Computed values

DFT (r2SCAN) predicts that ordered Cs₀.₅K₀.₅AgF₃ (space group I422, No. 97) (remark: doubtful: the cell and its end members may not have kept one structure) has an energy of mixing from CsAgF3 and KAgF3 in the I4/mcm structure of 5.161 meV/atom.